DFT results

A Zn atom (bonded to 4 O at 1.91 to 2.02 Å) in amorphous InGaZnO4 with a low mass density of 5.53 g cm⁻³ (defect-free, quenched sample 8) was studied in LAK on r2SCAN geometries (remark: such values missed their lab check; a learned potential made the glass), where its ⁶⁷Zn NQCC (C_Q) equals 21.5 MHz.